amorphous In-Ga-Zn oxide (In:Ga:Zn = 2:1:1), O atom (bonded to 1 In and 2 Ga; 3.47 Å from the defect) at an O vacancy holding one H (charge -1; as H on metal; the missing O was bonded to 1 In, 1 Ga and 1 Zn; nearest metals In at 2.2 Å, In at 2.6 Å, Ga at 3.3 Å, Zn at 3.6 Å and Ga at 3.8 Å) by HSE06 on r2SCAN geometries (remark: such values missed their lab check; a learned potential made the glass; it may ionize in a larger cell; metals trap two of the electrons, and in HSE06 such forms are almost never as stable as charge +1; includes a lasting rearrangement of the glass) → ¹⁷O quadrupolar coupling constant C_Q 6.20 MHz
W2N in I41/amd, Ta migration by the vacancy mechanism, on W's site, paired with a vacancy of W by RPBE on r2SCAN geometries (remark: not checked against measurements; may be off by 1 eV or more, as the host rearranges round the W vacancy; the host's order may not be its lowest) → vacancy–solute binding energy, positive for attraction 0.86 eV
NH3-assisted hydrolysis of the Si–C bond in SiF3-CH3 (a low-k organosilicate cluster model) in aqueous solution, 3 further explicit waters, etchant at 1 mol/L, associative path by LC-ωPBE-D3(BJ)/SMD//B3LYP-D4 (remark: this method missed its lab check; the change with temperature is unreliable) → log10 of the per-bond transition state theory rate in s⁻¹ at 80 °C in 1 M etchant -8.1
gas-phase reaction TaCl3(NMe2)2 → TaCl2(NMe2)2 + Cl by ωB97M(2)//PBE0-D3(BJ) → BDE at 298 K 377.3 kJ mol⁻¹
Si36O75H6 model of amorphous SiO2 with a 1:6 OH-to-Si ratio, reaction Si-OH + H2O → Si-OH + H2O of one molecule with one Si-OH bond, at one 1.62 Å bond picked for a low product, with the attacked Si bonded to 4 O, and the leaving O to 1 H and 1 Si at an angle of 116° to the bond by transition-state theory on r2SCAN+rVV10 (remark: not checked against measurements; the glass is a bond-switching model; leaves out any barrier to the bond's final parting; no tunnelling or back reaction) → log10 of the pre-exponential factor in s⁻¹ at 900 °C, including the zero-point contribution 13.5
amorphous In-Ga-O with In:Ga = 1:1, O atom (bonded to 3 In and 1 Ga; to 2 In and 1 Ga without the defect; 3.32 Å from the defect) at interstitial H (charge +1; as a hydroxyl; nearest metals In at 2.7 Å, In at 2.7 Å, Ga at 2.8 Å, In at 2.8 Å and In at 2.9 Å) by r2SCAN (remark: not checked against measurements; a learned potential made the glass; includes a lasting rearrangement of the glass; without the cell's charged background, about 0.2 eV higher per unit of positive charge; with the core hole its sign may differ) → initial-state contribution to the O 1s binding energy shift from the average over O atoms in the defect-free film 0.01 eV, initial-state O 1s core-level binding energy shift relative to the same atom in the defect-free structure 0.30 eV
AlCl3F(ads) → AlCl2F(ads) + Cl(ads) on Al-terminated γ-TiAl(110) by r2SCAN+rVV10//rev-vdW-DF2 (remark: the same calculation in rev-vdW-DF2 missed its lab check; the slab's lower magnetic state isn't used) → forward activation barrier from the adsorbed reactant 0.02 eV
baddeleyite-type HfO2, N_i-Si_Hf associate, charge -1, at a 4-fold site of O, C1 symmetry, atom: the defect's N, with 1 O, 1 Si and 2 Hf as neighbours by r2SCAN → Einstein wavenumber ν̃_E in the stiffest direction with the remaining atoms held fixed 763 cm⁻¹, Einstein-oscillator wavenumber ν̃_E for one atom vibrating along its second-stiffest axis in an otherwise rigid lattice 716 cm⁻¹, lowest principal Einstein frequency of the atom with the rest of the lattice held fixed 361 cm⁻¹
an isolated pair of neutral F and Si atoms, lowest electronic state found, positive if the Si end is positive by scalar-relativistic r2SCAN → dipole moment at R = 1.4 Å -0.46 D
an isolated pair of neutral B and Rb atoms, lowest electronic state found, the interaction energy over the bare nuclei's repulsion by scalar-relativistic r2SCAN (remark: not checked against measurements) → interatomic screening function at 0.125 Å separation 0.412, interatomic screening function at 0.15 Å separation 0.357, interatomic screening function at 0.2 Å separation 0.274, interatomic screening function at 0.25 Å separation 0.220, interatomic screening function at 0.3 Å separation 0.182, interatomic screening function at 0.35 Å separation 0.149
Os in P63/mmc by PBEsol + Boltzmann transport → a-axis electron mean free path at 295 K, ρλ/ρph 8.20 nm, electron mean free path λ along c at 295 K, from the ρλ product and the phonon-limited resistivity 8.14 nm, electron mean free path along [100], weighted by contribution to the current, at 295 K 8.93 nm, electron mean free path along [001], weighted by contribution to the current, at 295 K 8.73 nm
XeF2 on a hydroxylated hexagonal La2O3(0001) slab with 10.0 surface OH per nm², coverage 0.83 per nm², reacted: split into Xe (unbound) and 2 × F (on La), 2 Xe-F bonds opened by ωB97M-V//r2SCAN+rVV10 (remark: not checked against measurements; one of several forms of this termination; the surface is metastable, as it has a lower form; other products may be lower) → reactive adsorption energy E_ads vs. gas-phase adsorbate (more negative = stronger binding) -5.00 eV
o-ZrO2 (Pca21) with 6.25 cation % La filled layer by layer into adjacent cation planes stacked along [001] and compensating vacancies at 1.56% of the O positions, stress-free, Zr30La2O63 cell, uniform polarization reversal through the tetragonal structure by PBEsol (remark: the same calculation in r2SCAN+rVV10 missed its lab check; real films switch at far lower fields) → Ec (intrinsic, max. path slope, forward) 10.9 MV/cm, homogeneous-switching coercive field from the path's steepest slope, backward 5.6 MV/cm
hydrogenated amorphous silicon carbonitride (SiCN:H) with 21% H (modelled as Si46N32C26H28), one H2 molecule, at one cell's lowest site, centred 2.34 Å from the nearest atom of the undisturbed glass, closest contact H to H 2.17 Å by PBE0-D3(BJ) on r2SCAN+rVV10 geometries (remark: not checked against measurements; the glass is a bond-switching model; for the intact gas, which may also react with the glass) → incorporation energy relative to the isolated gas species (negative if bound) -0.14 eV
homogeneous gas-phase protolytic reaction between MoOF4 and HCOOH producing MoO(HCOO)F3 and HF by PW6B95-D3(BJ)//ωB97X-D3(BJ) (remark: the same calculation in ωB97M-V missed its lab check on transition metals' reaction enthalpies) → 298 K reaction enthalpy 19.1 kJ mol⁻¹
amorphous SiO2 of low density, one triplet O2 molecule, at one cell's lowest site, centred 3.14 Å from the nearest atom of the undisturbed glass, closest contact O to O 3.15 Å by rev-vdW-DF2 on r2SCAN+rVV10 geometries (remark: not checked against measurements; the glass is a bond-switching model; the search can miss sites where the gas takes an electron or reacts) → incorporation energy relative to the isolated gas species (negative if bound) -0.21 eV
pair of neutral Al and Xe atoms in vacuum, lowest electronic state found, head-on collision, by centre-of-mass energy by scalar-relativistic r2SCAN (remark: not checked against measurements) → distance of closest approach at 1 eV 2.462 Å, distance of closest approach at 3 eV 2.137 Å, distance of closest approach at 10 eV 1.778 Å, distance of closest approach at 30 eV 1.451 Å, distance of closest approach at 100 eV 1.083 Å, distance of closest approach at 300 eV 0.803 Å
N2 O1 Si2 in Cmc2_1, no. 36, Va_N defect, charge +2, spin 1/2, about C1 symmetry, nucleus: Si with 1 O at 1.59 Å and 2 N at 1.68 to 1.69 Å, 3.09 Å from the atom with the most spin by r2SCAN on HSE06 geometries (remark: this charge is never the stable one) → net spin within the atom's Voronoi cell 0.269 electrons
Pt(CH2)(CH3)(cod) adsorbed on Si-terminated PtSi(011) (axes b < a < c), cod: 1,5-cyclooctadiene by RPBE//rev-vdW-DF2 (remark: the same calculation in rev-vdW-DF2 missed its lab check) → ΔEf (vs. Pt(s), CH4(g), H2(g)) 10.99 eV
a-In–Ga–Zn–O with cation ratio In:Ga:Zn = 1:4:1, O atom (of a hydroxyl; neighbours Ga at 1.86 Å (which has 4 O), Ga at 1.96 Å (5 O); H at 0.989 Å; 0.99 Å from the defect) at interstitial H (charge -1; as a hydroxyl; nearest metals Ga at 2.4 Å, Ga at 2.4 Å, Ga at 2.4 Å, Ga at 2.5 Å and Ga at 2.8 Å) by HSE06 on r2SCAN geometries (remark: such values missed their lab check; a learned potential made the glass; it may ionize in a larger cell; metals trap two of the electrons, and in HSE06 such forms are almost never as stable as charge +1) → ¹⁷O quadrupolar coupling constant C_Q 5.50 MHz, quadrupolar asymmetry 0.75
monoclinic As2Te3, Mo_As defect, on the 4i site with 6 Te neighbours at a mean 2.87 Å by HSE06 (remark: this charge state isn't settled) → nearest-neighbour Mo–Te distance, charge state +2 2.71 Å, displacement of Mo from the lattice site in charge state +2 0.14 Å, nearest-neighbour Mo–Te distance, charge state 0 2.76 Å, displacement of Mo from the lattice site in charge state 0 0.19 Å
a-In2O3, O atom (bonded to 4 In at 2.08 to 2.26 Å), defect-free, quenched sample 3 by r2SCAN (remark: such values missed their lab check; a learned potential made the glass) → ¹⁷O quadrupolar coupling constant C_Q 1.64 MHz, quadrupolar asymmetry 0.85
Pca2₁ ZrO2 with 6.25% Si on the cation sites, (111) film at +1% biaxial strain, one quasi-random Zr30Si2O64 cell, uniform polarization reversal with the polar and spacer layers swapping roles by LDA (remark: the same calculation in r2SCAN+rVV10 missed its lab check; the polar phase is strongly distorted; real films switch at far lower fields) → Ec (intrinsic, max. path slope, forward) 6.1 MV/cm, homogeneous-switching coercive field from the path's steepest slope, backward 17.6 MV/cm
wurtzite AlN with Zr on 12.5% of the cation sites and compensating vacancies on 4.17% of the cation sites, stress-free, one quasi-random Al40Zr6N48 cell by HSE06 → ε11^S (static, ⊥ c) 8.78, static dielectric tensor component ε33 at fixed strain 13.16